First-principles data

| Compound | Case | Theory | Remark | Result |
|---|---|---|---|---|
| amorphous Al$_{2}$O$_{3}$ with fluorine, reconstructed | one impact of a neutral 35 eV Ar atom, normally incident, offset 0.1 Å from the centre of the widest interatomic gap at the top, straight-line path 0.39 Å from the Al 1.4 Å below the top and 1.55 Å from the O 0.9 Å below the top, T$_{s}$ = 0 K, depth positive into the host from its highest atom, negative above | r2SCAN molecular dynamics | one trajectory, not a mean; a learned potential made the glass | slab KE at t = 64.6 fs 13.01 eV; slab KE at t = 107 fs 9.44 eV; slab KE at t = 147.3 fs 9.21 eV; slab KE at t = 168.3 fs 9.31 eV; slab KE at t = 207.4 fs 8.51 eV; slab KE at t = 248.7 fs 8.18 eV |
| rearranged form of amorphous Si3N4 with NH2 and NH | one impact of a neutral 35 eV Ar atom, incident along the normal, on a line that passes 1.12 Å from N 4.2 Å below the top and 0.41 Å from Si 5.2 Å below the top, slab at 0 K, depths below the host's highest atom, negative above it | r2SCAN molecular dynamics | one trajectory, not a mean; a learned potential made the glass | slab KE at t = 1 fs 0.00 eV; slab KE at t = 6 fs 0.00 eV; slab KE at t = 11 fs 0.01 eV; slab KE at t = 16 fs 0.04 eV; slab KE at t = 21.1 fs 0.09 eV; slab KE at t = 26.2 fs 0.13 eV |
| F-terminated Si(100)-(2×1) (one F per dimer atom) | one impact of a neutral 75 eV Ar atom, impinging normally, impact parameters 1.31 Å (Si, 2.5 Å below the top) and 0.63 Å (Si, 3.9 Å below the top), slab 0 K, depth below the host's uppermost atom, negative if above | r2SCAN molecular dynamics | one trajectory, not a mean | slab KE at t = 21.3 fs 0.46 eV; slab KE at t = 24.8 fs 0.53 eV; slab KE at t = 39.1 fs 21.37 eV; slab KE at t = 44.2 fs 53.74 eV; slab KE at t = 208.9 fs 9.51 eV; slab KE at t = 349.6 fs 5.18 eV |